r2SCAN + T-matrix and Boltzmann transport predicts that selenium on the carbon site in 4H-CSi (4H, hexagonal carbon site, neutral charge state, defect density 1e20 cm⁻³) (remark: this method missed its lab check) has an average inverse relaxation time for phonon-defect scattering at 2 THz (mass term only) of 0.47 ns⁻¹, an average inverse relaxation time for phonon-defect scattering at 3 THz (mass term only) of 3.1 ns⁻¹, an average inverse relaxation time for phonon-defect scattering at 4 THz (mass term only) of 15 ns⁻¹, an average inverse relaxation time for phonon-defect scattering at 6 THz (mass term only) of 250 ns⁻¹, an average inverse relaxation time for phonon-defect scattering at 8 THz (mass term only) of 110 ns⁻¹ and an average inverse relaxation time for phonon-defect scattering at 12 THz (mass term only) of 65 ns⁻¹.
r2SCAN + T-matrix and Boltzmann transport gives phosphorus on the oxygen site in α-Ga₂O₃ in R3̄c, no. 167 (1×10²⁰ cm⁻³ of defects in the -1 charge state, neglecting phonon-carrier scattering) (remark: this method missed its lab check on dopants that give free carriers) an average inverse relaxation time for phonon-defect scattering at 1.5 THz (mass term only) of 0.010 ns⁻¹, an average inverse relaxation time for phonon-defect scattering at 2 THz (mass term only) of 0.032 ns⁻¹, an average inverse relaxation time for phonon-defect scattering at 3 THz (mass term only) of 0.16 ns⁻¹, an average inverse relaxation time for phonon-defect scattering at 4 THz (mass term only) of 0.42 ns⁻¹, an average inverse relaxation time for phonon-defect scattering at 6 THz (mass term only) of 0.46 ns⁻¹ and an average inverse relaxation time for phonon-defect scattering at 8 THz (mass term only) of 12 ns⁻¹.
PBEsol (partly with r2SCAN force constants) + T-matrix and Boltzmann transport gives Cl on C's site in C in Fd-3m (charge +2, 1 unpaired electron, no free-carrier scattering, 1e20 defects/cm³) (remark: the same calculation in r2SCAN missed its lab check on dopants that give free carriers; leaves out scattering by the defect's spin or reorientation; from a small supercell, whose images affect the defect strongly; the force constants are rough) an average inverse relaxation time for phonon-defect scattering at 4 THz (mass term only) of 0.19 ns⁻¹, an average inverse relaxation time for phonon-defect scattering at 6 THz (mass term only) of 1.2 ns⁻¹, an average inverse relaxation time for phonon-defect scattering at 8 THz (mass term only) of 5.5 ns⁻¹, an average inverse relaxation time for phonon-defect scattering at 12 THz (mass term only) of 94 ns⁻¹, an average inverse relaxation time for phonon-defect scattering at 16 THz (mass term only) of 120 ns⁻¹ and an average inverse relaxation time for phonon-defect scattering at 24 THz (mass term only) of 67 ns⁻¹.
HSE06 (partly with r2SCAN force constants) + T-matrix and Boltzmann transport gives yttrium on the magnesium site in MgO (1×10²⁰ cm⁻³ of defects in the +1 charge state, neglecting phonon-carrier scattering) (remark: the same calculation in r2SCAN missed its lab check on dopants that give free carriers) an average inverse relaxation time for phonon-defect scattering at 2 THz (mass term only) of 0.90 ns⁻¹, an average inverse relaxation time for phonon-defect scattering at 3 THz (mass term only) of 8.2 ns⁻¹, an average inverse relaxation time for phonon-defect scattering at 4 THz (mass term only) of 79 ns⁻¹, an average inverse relaxation time for phonon-defect scattering at 6 THz (mass term only) of 110 ns⁻¹, an average inverse relaxation time for phonon-defect scattering at 8 THz (mass term only) of 31 ns⁻¹ and an average inverse relaxation time for phonon-defect scattering at 12 THz (mass term only) of 20 ns⁻¹.